Computed values

- C₁₇H₂₂B₁₀ (P1̄), pressure: 6 GPa: rVV10 (remark: doubtful: the cell isn't fully relaxed) me* 2.52 m₀
- In₃Al₂PSb₄ (C2): r2SCAN50 calculated bandgap 3.12 eV
- TiMo₄In (F4̄3m): PBEsol+DMFT maximum long-time d-shell magnetic moment in the paramagnetic phase 0.170 μB, maximum instantaneous local moment of a d shell 1.759 μB, mass enhancement m*/m 1.138
- C₁₄H₄Te₁₂ (P1̄): MS-B86bl calculated minimum direct band gap 0.605 eV